WMoSe2S2 in P-6m2 by PET-MAD-S 1.6 (machine-learned potential) (remark: doubtful: it includes the strain energy of another functional's geometry) → energy of formation -0.8 eV per atom